Calculated properties

TiCuAl₂ intermetallic (R3̄m, no. 166), zinc-on-copper substitution (next to 6 Cu and 6 Ti), 1 of 8 replaced by GGA-PBEsol → substitution energy -0.26 eV
TaNbNi₁₀ intermetallic (P1̄, no. 2) by r2SCAN meta-GGA → DOS within ~0.4 eV of EF 0.902 states/eV per atom, mixing energy relative to TaNi₅ and NbNi₅ in the C2/m structure -0.034 meV atom⁻¹
Hf2CSb (R-3m) by r2SCAN meta-GGA → DOS within ~0.4 eV of EF 0.491 states/eV per atom
Ca₂Cl₂NiO₁₀Te₄ (P1̄, no. 2) by PBEsol+DMFT → highest long-lived on-site d-electron moment in the paramagnetic (PM) phase 1.864 Bohr magnetons, maximum equal-time d-shell moment 1.901 Bohr magnetons
ZrNbSn intermetallic (I4/mmm, no. 139), lead-on-tin substitution, 1 of 10 replaced by r2SCAN meta-GGA → DOS within ~0.4 eV of EF 0.562 states/eV per atom
Ba2Cu3O4Br2 (Fmmm), Ga substituting for Cu (site 1 of 2), 1 in 9 by HSE06 hybrid DFT → total magnetic moment per cell 7 Bohr magnetons, maximum site-projected spin moment 0.717 Bohr magnetons
BiGaO2S (P4mm) by HSE06 hybrid DFT → computed largest spacing between adjacent energy levels near the Fermi level 2.426 eV, computed ε(lowest unoccupied) − ε(highest occupied) 2.426 eV
SrMg₅In₂ intermetallic (Immm, no. 71), neutral indium-on-magnesium antisite defect (9-fold site), 24-atom cell, chemical potentials of the pure elements by mBEEF (remark: doubtful: it includes the strain energy of another functional's geometry) → E_form -0.35 eV
RhCu₂In intermetallic (I4̄m2, no. 119) by MACE-MPA-0 (machine-learned potential) → frequency of the lowest Γ-point optical mode (negative values denote imaginary frequencies) 117.0 cm^-1
MgY2Sc (P4mm), (110) surface, 9.9 Å film by HISS → vacuum work function 3.10 eV
CdSe₄Te₂Zn₅ (Cm, no. 8), mercury-on-zinc substitution (site 5 of 5), 1 of 15 replaced by ωB97X → computed largest spacing between adjacent energy levels near the Fermi level 5.982 eV, computed ε(lowest unoccupied) − ε(highest occupied) 5.982 eV
vanadium carbide (V₃C) (Cmcm, no. 63), niobium-on-vanadium substitution (15-fold site), 1 of 18 replaced by r2SCAN meta-GGA → DOS within ~0.4 eV of EF 0.518 states/eV per atom
Ga4AlP3Sb2 (Cm) by HSE06 hybrid DFT → E_f -0.39 eV atom⁻¹
TiNiSi-type LaPdSn, barium-on-lanthanum substitution, 1 of 8 replaced by GGA-PBEsol → DOS within ~0.4 eV of EF 0.695 states/eV per atom
indium tin oxide (In₄Sn₃O₁₂) (P1, no. 1), gallium-on-indium substitution (site 3 of 4), 1 of 8 replaced by r2SCAN+D3(BJ) (remark: doubtful: the cell isn't fully relaxed) → substitution energy -0.11 eV
Ti12Al4C7P (P-3m1), middle pair by GGA-PBEsol → DOS within ~0.4 eV of EF 0.365 states/eV per atom
NbIrCu4 (F-43m), Zn substituting for Cu, 1 in 16 by GGA-PBEsol → DOS within ~0.4 eV of EF 0.395 states/eV per atom
La8Zn (I4/mmm), (110) surface, 7.5 Å film by r2SCAN+SOC → vacuum work function 2.89 eV
monoclinic cesium tetraiodocadmate (P2₁/m, no. 11), gold-on-cadmium substitution, 1 of 4 replaced by r2SCAN+D3(BJ)-ATM → computed largest spacing between adjacent energy levels near the Fermi level 2.850 eV, computed ε(lowest unoccupied) − ε(highest occupied) 0.000 eV
B1 cadmium selenide, ruthenium-on-cadmium substitution, x_Ru = 3.7% by mTASK (remark: doubtful) → total magnetic moment per cell 0.294 Bohr magnetons, maximum site-projected spin moment 0.265 Bohr magnetons
CdSiPAs (Cc), (010) surface, 4.1 Å film by r2SCAN meta-GGA → surface formation energy 0.59 J/m^2
rubidium copper trichloride (I4/mmm, no. 139) by r2SCAN meta-GGA → E_f -1.38 eV atom⁻¹
calcium gold tin nitride (Ca₄AuSnN₂) (Amm2, no. 38), (110) surface plane, d_slab = 5.7 Å by GGA-PBEsol → IP 2.67 eV
IrBiO4 (P21/c), (001) surface, 11.0 Å film by HSE06 hybrid DFT → DOS within ~0.2 eV of EF 0.314 states/eV per atom
AsLa₂Se (Pmmn, no. 59), neutral missing lanthanum atom (next to 2 As and 4 Se), 32-atom simulation cell by r2SCAN meta-GGA → average outward movement of the atoms coordinating the defect site 0.051 angstrom, maximum host-atom displacement 0.066 angstrom
CoNiPt₂ intermetallic (P4/mmm, no. 123) by PET-OMat-S (machine-learned potential) → volume per atom 13.4 A^3/atom
Na2TeO3 (P21/c), S substituting for O (site 3 of 3), 1 in 24 by HSE06 hybrid DFT → lattice parameter a 5.009 angstrom, lattice parameter b 10.44 angstrom, c-axis lattice parameter 6.988 angstrom, avg. dopant–NN distance 2.337 angstrom, volume change per atom 3.799 %
Hf₂ZrIn₃ intermetallic, (010) surface slab, ~13 Å slab cut parallel to {110} of the tetragonal parent structure, with Ga occupying the outermost In sites by r2SCAN meta-GGA → DOS within ~0.2 eV of EF 0.636 states/eV per atom
strontium lead sulfide (Sr₂PbS₃) (C2/c, no. 15) by HSE06 hybrid DFT → strong-absorption onset (α = 10 μm⁻¹) 3.448 eV, optical reflectance for 589 nm light 20.23 %, n(589 nm) 2.635, extinction coefficient κ (λ = 589 nm) 0.000, n(193 nm) 1.621, extinction coefficient κ (λ = 193 nm) 1.518
TiIr₂Ga intermetallic (P4/mmm, no. 123), aluminum-on-gallium substitution, 1 of 8 replaced by r2SCAN meta-GGA → DOS within ~0.4 eV of EF 0.446 states/eV per atom
ytterbium nickel phosphide (YbNi₂P₂) (Fmmm, no. 69) by GAM → volume per atom 13.1 A^3/atom
AsCu₃S₄ (P4̄3m, no. 215), cadmium-on-arsenic substitution, 1 of 4 replaced by GGA-PBEsol → substitution energy -0.60 eV